At the r2SCAN level, the barium lead chloride Ba2PbCl6 [Fmm2] shows an E_f of -2.42 eV/atom.
At the r2SCAN level, the silver oxide AgO [Cccm] shows an E_f of -0.13 eV/atom. Measurements on Ag2O2 (P21/c) find a formation enthalpy of -5.8 kcal/mol (298 K).
At the r2SCAN level, the cesium lanthanum sulfide CsLaS6 [P4/nbm] shows an E_f of -1.07 eV/atom.
According to r²SCAN+rVV10, the thallium scandium selenide TlScSe2 [P-3m1] has an E_f of -1.43 eV/atom.
According to r2SCAN, W2ReOs4BeB2 [P4/mbm] has an E_f of -0.19 eV/atom.
According to r²SCAN+rVV10, the sodium zinc bromide Na2ZnBr4 [Pc] has an E_f of -1.40 eV/atom.
At the r2SCAN level, intermetallic CeNi4Ga [Cmmm] shows an E_f of -0.44 eV/atom.
According to r2SCAN, the bismuth niobium oxide BiNbO4 [P2/c] has an E_f of -2.29 eV/atom.
At the r2SCAN level, LiAl2 [I4/mmm] shows an E_f of -0.08 eV/atom.
At the r²SCAN+U level, the lanthanum cobalt iron oxide La2CoFeO6 [C2/m] shows an E_f of -2.71 eV/atom.
According to PBEsol, the lithium mercury bromide Li2HgBr4 [P-42m] has an E_f of -1.06 eV/atom.
According to r²SCAN+rVV10, SrAg2I4 [I422] has an E_f of -0.94 eV/atom.
According to r2SCAN, the lithium titanium niobium oxide LiTi6Nb3O20 [Cmm2] has an E_f of -3.11 eV/atom.
According to r²SCAN+rVV10, fcc LaH3 has an E_f of -0.70 eV/atom.
At the r²SCAN+rVV10 level, TiOF2 [Cc] shows an E_f of -3.51 eV/atom.
According to r²SCAN+rVV10, CuSbBr [R-3m] has an E_f of -0.23 eV/atom.
At the optB86b-vdW level, the potassium indium bromide KInBr3 [R-3] shows an E_f of -1.14 eV/atom.
At the r2SCAN level, the strontium bismuth arsenide SrBiAs [P21/m] shows an E_f of -0.81 eV/atom.
At the r²SCAN+rVV10 level, intermetallic Na3SrAu [Cmcm] shows an E_f of -0.28 eV/atom.
According to r2SCAN, NaSnAsTe [P3m1] has an E_f of -0.34 eV/atom.
At the r²SCAN+rVV10 level, K4Po3 [R-3m] shows an E_f of -0.94 eV/atom.
At the r²SCAN+rVV10 level, the potassium gold phosphide K5AuP2 [P63/mmc] shows an E_f of -0.49 eV/atom.
At the r2SCAN level, intermetallic LiNbCo2 [Fm-3m] (spin-restricted) shows an E_f of 0.12 eV/atom.
At the r2SCAN level, lambda-Ta2O5 [Pbam] shows an E_f of -3.07 eV/atom. As measured, Ta2O5 (β) has a formation enthalpy of -489 kcal/mol, or -3.029 eV/atom (powder, 298.15 K, combustion bomb calorimetry).